First-principles data

Crystal & System & Method & Remark & Integrated IR absorption intensity per cell, summed over both in-plane polarisations [km/mol] \\
\hline
amorphous SiO$_{2}$ surface with 4.1 OH groups per nm² & band of the skeletal bend at N bonded to two C and Hf (mixed with the skeletal bend at Hf bonded to N and three O; one mode per cell) at the reacting site after the step (O)2Hf(NEtMe)2* + H2O → (O)2Hf(NEtMe)(OH)* + HNEtMe (earlier: Hf(NEtMe)4 binds at O-H and loses NEtMe as HNEtMe, then the grafted group loses NEtMe as HNEtMe to another O-H), 1.5 nm² cell & DFT (PBEsol) & not checked against measurements; one small patch, and a learned potential made the glass; the product may have lower forms; rough, from few k-points & 19 \\
Si(100)-(2×1):H with one H bonded to each Si of every dimer & band of the C-C stretch of CH bonded to two C (mixed with the Si-C stretch of C bonded to two C and Si; bend of CH bonded to two C; the 4th highest in wavenumber of 4 such; one mode per cell) at the reacting site after the step Si-H* + SiPh(OMe)3 → Si-SiPh(OMe)2* + MeOH, 1.2 nm² cell & DFT (PBEsol) & not checked against measurements; the product may have lower forms; rough, from few k-points & 49 \\
β-Si3N4(0001) with 6.0 NH2 and 6.0 NH per nm² & band of the skeletal bend at C bonded to three C and Hf (mixed with the skeletal bend at CH bonded to two C and Hf; the higher in wavenumber of 2 such; 3 modes per cell) at the reacting site after the step N-H* + Hf(MeCp)2Me(OMe) → N-Hf(MeCp)2(OMe)* + CH4, 1.5 nm² cell & DFT (PBEsol) & not checked against measurements; the product may have lower forms; rough, from few k-points & 48 \\